Simulation summary

Ge (germanium), substitutional iron (Fe$_{Ge}$), dopant-favourable growth limit, (Δμ_Fe, Δμ_Ge) = (-0.11, 0) eV with respect to the elements; r2SCAN with HSE06 band edges (remark: an unsure finite-size correction; the defect may not keep this charge in a larger cell; not checked against measurements); E$_{form}$ at the VBM (q = -3) 4.32 eV